Calculated properties

According to PET-MAD-S 1.6 (machine-learned potential), TaGe (Pm) has a V/N of 17.8 Å3/atom.
According to DFT-PBEsol, cubic TmFe₂In (Fm-3m, No. 225) has a formation energy per atom of 0.15 eV per atom.
At the PET-OMat-S (machine-learned potential) level, γ-Nb4N3 (I4/mmm) (-3.6% biaxial strain in the (001) plane) shows a strain energy of 70.85 meV/atom and an average in-plane stress (tensile positive) of -27.84 GPa.
According to MS2, trigonal MgCd₂Zn₅S₈ (P3m1, No. 156) (using the MgCd₂Zn₅Se₈ cell parameters) has a computed E_g (direct) of 1.562 eV.
At the DFT-PBEsol level, Ta3NbO10 (Pm) (-1% biaxial strain in the (001) plane) shows a lattice constant a of 3.840 Å, a cell parameter along the b axis of 3.801 Å, a c-axis length of 13.08 Å, a crystallographic density D_x of 6.919 g/cc, an average nearest-neighbour interatomic distance of 1.912 Å and a minimum first-shell coordination distance d_min of Ta of 1.892 Å.
At the DFT (r2SCAN) level, NbTaMo2 (Fm-3m) (remark: doubtful: it includes the strain energy of another functional's geometry) shows a formation energy per atom of -0.16 eV per atom.
According to SevenNet-l3i5+D3(BJ) (machine-learned potential), trigonal Cs₂AgGaCl₆ (P-3m1, No. 164) has a softest optical mode frequency at q = 0 (negative if unstable) of 32.56 cm⁻¹.
According to SevenNet-0+D3(BJ) (machine-learned potential), trigonal In₃GaSe₃S (P3m1, No. 156) (uniaxially strained by +2.4% along [11-20]) has a V/N of 27.7 Å3/atom.
In the lab, Cs2AgBiBr6 (Fm-3m) shows a band gap of 2.19 eV (double perovskite). At the DFT-PBE level, Cs₂AgBiBr₆ double perovskite shows a computed electronic band gap of 1.30 eV.
According to DFT-PBE, cubic BaSrZr₂O₆ (Fm-3m, No. 225) has a V/N of 14.8 Å3/atom.
According to DFT (r2SCAN), orthorhombic TiVO₄ (Pmmm, No. 47) ((001) biaxial strain, ε = -1%) has a magnetic moment per atom of 0.17 Bohr magnetons per atom.
At the DFT-PBEsol level, monoclinic Cd₃Hg₃SeTe₅ (Cm, No. 8) (uniaxially strained by +1% along [100]) shows a lattice constant a of 23.85 Å, a cell parameter along the b axis of 4.549 Å, a c-axis length of 7.892 Å, a crystallographic density D_x of 6.828 g/cc, an average nearest-neighbour interatomic distance of 2.762 Å and a minimum first-shell coordination distance d_min of Cd of 2.791 Å.
According to HSEsol, orthorhombic In₅Al₂PAs₆ (Imm2, No. 44) has a computed electronic band gap of 1.01 eV.
According to rigid-ion Morse (force field), tetragonal SrZnSn₂O₆ (P4/mmm, No. 123) has a bulk modulus K of 152 GPa.
According to revTPSS, orthorhombic Au₃Ga₃Bi₂ (Pmm2, No. 25) (using the Au₃Ga₃Sb₂ cell parameters) has a DOS near E_F (about ±0.2 eV) of 0.401 states/eV per atom.
At the DFT-PBEsol level, rhombohedral V₂WNb₂C₅ (R-3m, No. 166) ((0001) biaxial strain, ε = -1%) shows a V/N of 9.9 Å3/atom.
According to DFT-PBE, cubic Ni₂₁In₂P₆ (Fm-3m, No. 225) has a largest on-site spin moment of 0.000 μB.
At the PET-OMat-S (machine-learned potential) level, trigonal ordered Ge₀.₂₅Si₀.₇₅C (P3m1, No. 156) shows a single-crystal elastic constant C44 of 147.2 GPa.
According to HSE06@PBE, tetragonal Mg₂HfSnO₆ (I4/m, No. 87) has a computed electronic band gap of 3.84 eV.
At the DFT-PBEsol level, monoclinic Ga₂Al₂P₃As (Pm, No. 6) ((100) biaxial strain, ε_∥ = +3.6%, ε_⊥ = 0) (remark: doubtful) shows a static dielectric constant κ of 13.4.
According to HSE06@PBE, tetragonal PbSrZrSnO₆ (P4/mmm, No. 123) (using the BaSrZrSnO₆ cell parameters) has a computed E_g (direct) of 3.839 eV.
At the SCAN level, hexagonal HfMo₂N₃ (P-6m2, No. 187) shows a DOS near E_F (about ±0.4 eV) of 0.394 states/eV per atom.
When unstrained TiO2 (rutile, P42/mnm) is measured, the highest zone-centre phonon is 826 cm⁻¹ (B2g, highest Raman-active mode). According to DFT-PBEsol, columbite TiO₂ (uniaxially strained by +0.8% along [001]) (remark: without LO-TO splitting) has a highest-frequency Γ mode without LO–TO splitting of 802 cm⁻¹.
At the DFT (LDA) level, hexagonal SnSbF (P-6m2, No. 187) (under an applied pressure of 8 GPa) shows a V/N of 18.1 Å3/atom.
According to MS2, orthorhombic ordered W₀.₇₅Mo₀.₂₅O₃ (Amm2, No. 38) has a computed E_g (direct) of 0.510 eV.
At the DFT-PBE level, tetragonal LaAgTi₂O₆ (P4/mmm, No. 123) (remark: doubtful) shows a CBM effective mass of 0.65 m_0.
According to SevenNet-l3i5 (machine-learned potential), InAl5N2As4 (Pmm2) (remark: doubtful: it relaxed to a cell whose proportions differ from the given one's by over 8%) has a formation energy per atom of -0.42 eV per atom.
At the DFT-PBEsol level, cubic Li₃Cd (Fm-3m, No. 225) (remark: doubtful) shows a V/N of 17.7 Å3/atom.
According to SevenNet-l3i5 (machine-learned potential), HgZnS2 (P3m1) (-1.5% uniaxial strain along [11-20]) has a V/N of 23.4 Å3/atom.
According to DFT-PBE, Sn3CGe2 (I-4m2) (+1.5% biaxial strain in the (001) plane) has a V/N of 25.3 Å3/atom.
According to DFT-PBEsol, tetragonal Li₄SrN₂ (I4₁/amd, No. 141) ((001) biaxial strain, ε = -1%) has a strain component in the direction normal to (001) of 0.422 %.
According to rev-vdW-DF2, monoclinic Ge₄S₂SeTe (Pm, No. 6) (+2% strain along the [100] axis, no transverse cell relaxation) has an average nearest-neighbour interatomic distance of 2.507 Å, a minimum first-shell coordination distance d_min of Se of 2.602 Å and a first-shell Se bond distance (max.) of 2.617 Å.